Calculated properties

crystal, space group, case, measured, method, remark, result
Nb, "Pm-3n, cubic", -, -, r²SCAN, -, "near-Fermi-level density of states (DOS, window half-width ≈ 0.2 eV) 1.357 states/eV per atom"
ordered CaGa1.5Al0.5, "Cm, monoclinic", -, -, GGA-PBEsol, -, mean atomic volume 20.8 Å^3/atom
ordered Fe3Al0.5Ga0.5Si2, "I4/mmm, tetragonal", -, -, HSE, without LO-TO splitting, highest phonon wavenumber at q = 0 (without LO–TO splitting) 480 1/cm
GaFrS2, "C2/c, monoclinic", -, -, PET-MAD-S 1.6+D3(BJ) (machine-learned potential), -, lowest zone-centre optic mode frequency (negative when imaginary) 31.45 1/cm
Cr10MnCu, C2/m, -, -, r²SCAN+rVV10, doubtful, net spin moment 0.98 μ_B/atom
Sn2SiGe3, "Imm2, orthorhombic", -, -, SevenNet-l3i5 (machine-learned potential), -, B_0 58 GPa
Au6PdAl, "I4/mmm, tetragonal", -, -, PET-OMat-S (machine-learned potential), -, B_0 133 GPa
8H-SiC, -, 6 GPa, "SiC (6H, P63mc) at ambient pressure: static permittivity = 9.6 (298 K)", r²SCAN+D4, -, ε(0) 9.8